According to PBEsol, Ge1 Nb2 Si1 Ta1 [Pmc21] (4 + 4 superlattice) has a volume of 15.9 Å³/atom.
According to HSE06, Au2 Cs2 Se1 Te1 [C2/m] (2 + 2 superlattice) has a theoretical band gap of 2.55 eV.